Computed values

We ran DFT-r2SCAN on LaRh3Ga2 (P6/mmm) and found that its imaginary part of the interband dielectric function at 3 eV is 11 and its imaginary part of the interband dielectric function at 5 eV is 7.9.

When Ti2PtGa (P4/mmm) is calculated with DFT-r2SCAN, the imaginary part of the interband dielectric function at 0.5 eV is 90, the imaginary part of the interband dielectric function at 0.75 eV is 74, the imaginary part of the interband dielectric function at 1 eV is 48, the imaginary part of the interband dielectric function at 1.25 eV is 29, the imaginary part of the interband dielectric function at 1.5 eV is 22 and the imaginary part of the interband dielectric function at 2 eV is 19.